formula & system & functional & remark & result \\
\hline
amorphous SiOCN with 11% H (modelled as Si40O40N18C10H14) & one triplet O2 molecule, at one cell's bottleneck, in a ring of 8 Si, 1 C, 2 N and 5 O atoms, centred 2.12 Å from the nearest atom of the undisturbed glass, closest contact O to H 2.27 Å & r2SCAN on r2SCAN+rVV10 geometries & not checked against measurements; the glass is a bond-switching model; the search can miss sites where the gas takes an electron or reacts & permeation barrier (highest point on the lowest-barrier path through the glass, relative to the free gas) 0.33 eV; overall diffusion barrier along the optimal minimum-energy path (MEP) through the glass, referenced to the lowest-energy site 0.42 eV \\
Si$_{2}$N$_{2}$O glass & one Kr atom, passing through one cell's bottleneck, a ring of 6 Si, 5 N and 1 O, centre 1.72 Å from the closest atom of the undisturbed matrix, closest approach of Kr to Si 2.35 Å & rev-vdW-DF2 on r2SCAN+rVV10 geometries & not checked against measurements; a learned potential made the glass; bonds of the glass change & permeation barrier (highest point on the lowest-barrier path through the glass, relative to the free gas) 6.45 eV; overall diffusion barrier along the optimal minimum-energy path (MEP) through the glass, referenced to the lowest-energy site 5.99 eV \\
Ga$_{2}$O$_{3}$ glass & one H2 molecule, at the migration bottleneck of one glass model, inside a ring with 4 Ga and 4 O members, centred 1.98 Å from the nearest atom before gas insertion, tightest contact 1.89 Å from guest H to host O & PBE0-D3(BJ) on r2SCAN+rVV10 geometries & not checked against measurements; a learned potential made the glass; for the intact gas, which may also react with the glass & permeation barrier (highest point on the lowest-barrier path through the glass, relative to the free gas) 1.43 eV \\
a-SiOₓ (x = 1.75, Si$_{40}$O$_{70}$ model) & one H2O molecule, at the migration bottleneck of one glass model, inside a ring with 7 Si and 6 O members, centred 1.98 Å from the nearest atom before gas insertion, tightest contact 1.80 Å from guest H to host O & r2SCAN+rVV10 & not checked against measurements; the glass is a bond-switching model & permeation barrier (highest point on the lowest-barrier path through the glass, relative to the free gas) 0.32 eV; overall diffusion barrier along the optimal minimum-energy path (MEP) through the glass, referenced to the lowest-energy site 0.93 eV; ZPVE contribution to the permeation energy barrier 0.11 eV \\
amorphous SiO$_{2}$ with one OH group per six Si atoms (Si$_{36}$O$_{75}$H$_{6}$ model) & one CH4 molecule, bottleneck of one cell, d(center–nearest atom) = 0.54 Å in the unperturbed host, guest–host d$_{min}$ = 2.27 Å for H···O & r2SCAN+rVV10 & not checked against measurements; the glass is a bond-switching model & permeation barrier (highest point on the lowest-barrier path through the glass, relative to the free gas) 0.86 eV; overall diffusion barrier along the optimal minimum-energy path (MEP) through the glass, referenced to the lowest-energy site 1.13 eV; ZPVE contribution to the permeation energy barrier 0.08 eV \\
amorphous HfAl2O5 & one He atom, at one cell's bottleneck, in a ring of 2 Al, 2 Hf and 4 O atoms, centred 1.59 Å from the nearest atom of the undisturbed glass, closest contact He to O 1.99 Å & r2SCAN+rVV10 & not checked against measurements; a learned potential made the glass & permeation barrier (highest point on the lowest-barrier path through the glass, relative to the free gas) 1.67 eV; overall diffusion barrier along the optimal minimum-energy path (MEP) through the glass, referenced to the lowest-energy site 1.40 eV; ZPVE contribution to the permeation energy barrier 0.08 eV \\
hydrogenated amorphous silicon carbonitride (SiCN:H) with 39% H (modelled as Si36N22C28H54) & one triplet O2 molecule & r2SCAN on r2SCAN+rVV10 geometries & not checked against measurements; the glass is a bond-switching model; the search can miss sites where the gas takes an electron or reacts & overall permeation barrier along the optimal minimum-energy path (MEP) through the glass, referenced to the isolated gas species (5-cell median) 0.44 eV; median E$_{a}$ for diffusion (highest transition state on the easiest route through the glass vs. the most stable site, n = 5 cells) 0.44 eV \\
amorphous Si4O5N2 & one NH3 molecule, at one cell's bottleneck, centred 2.31 Å from the nearest atom of the undisturbed glass, closest contact H to O 1.96 Å & r2SCAN on r2SCAN+rVV10 geometries & not checked against measurements; a learned potential made the glass; one of the path's saddles is unconfirmed, so the barrier may be too low & permeation barrier (highest point on the lowest-barrier path through the glass, relative to the free gas) 0.55 eV; overall diffusion barrier along the optimal minimum-energy path (MEP) through the glass, referenced to the lowest-energy site 1.48 eV \\